DFT results

compound & symmetry & system & method & calculated band gap [eV] & observed \\
\hline
LuVO4 & - & (001)-oriented slab, about 8 Å thick, orientation given in the ordered crystal's axes, with sulfur in place of the outermost oxygen & HSE12s & 1.93 & - \\
Sn2Se3 & Pnma & (010) surface, 4.0 Å film & HSE03 & 2.58 & - \\
BaPt4In6 & I-42m, #121 & - & HSE12 & 0.00 & - \\
Cs2SnPbSe6 & P1, #1 & - & PBEsol & 0.35 & - \\
RhPtCu4 & P4/mmm & (110) surface, 3.8 Å film & PBEsol & 0.00 & - \\
ordered W0.2Mo0.8Se2 & Cm, #8 & free-standing 2D crystal, number of layers: 1 & HSE06+D3(BJ) & 1.92 & bulk W0.2Mo0.8Se2 (alloy, P63/mmc): smallest direct gap = 1.55 eV (single crystal, 300 K, A exciton transition energy, exciton binding not added, piezoreflectance) \\
Ru5Rh & C2/m, #12 & (100) face, 14.1 Å slab & r2SCAN & 0.00 & - \\
ZnAlNO & Pca2_1, #29 & (100) face, 5.5 Å slab & LDA & 2.10 & - \\